SevenNet-0 (machine-learned potential) predicts that gamma-tungstic oxide (under uniaxial strain of -0.8% in the [001] direction) has an E(ε) − E(0) of 0.566 meV/atom and a uniaxial tensile stress (negative in compression) of -0.935 GPa. PET-OMat-S (machine-learned potential) gives NbSrO₃ [P4/mbm] (under uniaxial strain of +1.6% in the [001] direction, other dimensions fixed) an E(ε) − E(0) of 3.250 meV/atom and a uniaxial tensile stress (negative in compression) of 4.717 GPa. PET-OMat-S (machine-learned potential) predicts that ZrTi9Ge6 [Amm2] (-0.8% biaxial strain in the (010) plane) has an E(ε) − E(0) of 1.522 meV/atom and a mean in-plane stress σ_∥ (positive = tensile) of -1.887 GPa. DFT (PBE) predicts that CuPt-ordered InGaAs2 [R3m] (+2% biaxial strain in the (0001) plane) has an E(ε) − E(0) of 7.138 meV/atom and a mean in-plane stress σ_∥ (positive = tensile) of 2.140 GPa. DFT (PBE) predicts that zinc-blende ZnS (under uniaxial strain of +1% in the [110] direction) has an E(ε) − E(0) of 0.499 meV/atom and a uniaxial tensile stress (negative in compression) of 0.893 GPa. SevenNet-0 (machine-learned potential) gives Hg₄Cd₄S₇Se [Pm] (-0.5% equibiaxial strain in (001)) an E(ε) − E(0) of 0.265 meV/atom and a mean in-plane stress σ_∥ (positive = tensile) of -0.311 GPa. MACE-MPA-0 (machine-learned potential) gives SnWS₄ [Imma] (-1% equibiaxial strain in (001)) an E(ε) − E(0) of 1.316 meV/atom and a mean in-plane stress σ_∥ (positive = tensile) of -0.989 GPa. PET-OMat-S (machine-learned potential) predicts that CdIr₄ [R-3m] ((0001) biaxial strain, ε_∥ = +1.5%, ε_⊥ = 0) has an E(ε) − E(0) of 12.87 meV/atom and a mean in-plane stress σ_∥ (positive = tensile) of 8.479 GPa. PW91 gives ordered In₀.₅Al₀.₅P [P-4m2] (-0.8% equibiaxial strain in (001)) an E(ε) − E(0) of 0.990 meV/atom and a mean in-plane stress σ_∥ (positive = tensile) of -0.849 GPa. PET-OMat-S (machine-learned potential) gives La₂O₂Se (lanthanum oxyselenide) [P-3m1] (under uniaxial strain of +2% in the [0001] direction) an E(ε) − E(0) of 3.133 meV/atom and a uniaxial tensile stress (negative in compression) of 2.348 GPa. r2SCAN meta-GGA gives WMoN2 [Cc] (-3% biaxial strain in the (001) plane, other dimensions held) (remark: doubtful) an E(ε) − E(0) of 46.45 meV/atom. DFT (PBE) predicts that AlPt₃Na [P6/mmm] (under uniaxial strain of +2% in the [0001] direction, other dimensions fixed) has an E(ε) − E(0) of 3.959 meV/atom and a uniaxial tensile stress (negative in compression) of 3.558 GPa. PET-MAD-S 1.6 (machine-learned potential) predicts that Sn₃MoS₈ [R-3m] (-1% equibiaxial strain in (0001)) has an E(ε) − E(0) of 1.243 meV/atom and a mean in-plane stress σ_∥ (positive = tensile) of -0.859 GPa. PET-OMat-S (machine-learned potential) gives Sn₂Cu₂Th [P4/nmm] (+2% equibiaxial strain in (001)) an E(ε) − E(0) of 4.280 meV/atom and a mean in-plane stress σ_∥ (positive = tensile) of 1.641 GPa. DFT (PBEsol) gives BiCuSCl₂ [Cmcm] (under uniaxial strain of -3% in the [010] direction) (remark: doubtful: it relaxed to a cell whose proportions differ from the given one's by over 8%) an E(ε) − E(0) of 1.604 meV/atom and a uniaxial tensile stress (negative in compression) of -0.903 GPa. MACE-MPA-0 (machine-learned potential) gives ordered Ta₁.₅Nb₀.₅O₅ [Pm] (under uniaxial strain of -1% in the [010] direction) (remark: doubtful) an E(ε) − E(0) of 2.746 meV/atom and a uniaxial tensile stress (negative in compression) of -5.966 GPa.